| Crystal | Symmetry | Case | Functional | Result |
|---|---|---|---|---|
| Cs2Cu2Cd2Se3S | Cm | +0.75% uniaxial strain along [100] | SevenNet-l3i5 (machine-learned potential) | energy relative to the unstrained cell 0.106 meV/atom; uniaxial stress, positive in tension 0.146 GPa |
| monoclinic PtI2Br | C2/c | +2% biaxial (001) strain at constant perpendicular cell length | PBEsol | energy relative to the unstrained cell 2.426 meV/atom; mean in-plane stress, positive in tension 0.651 GPa |
| monoclinic CH7N7O4 | Pc | ε_biax = -3% in the (001) plane | rVV10 | energy relative to the unstrained cell 0.878 meV/atom; mean in-plane stress, positive in tension -0.545 GPa |
| orthorhombic Co2PdSiO4 | Fmm2 | +3% biaxial (001) strain at constant perpendicular cell length | MACE-MPA-0 (machine-learned potential) | energy relative to the unstrained cell 14.56 meV/atom; mean in-plane stress, positive in tension 5.955 GPa |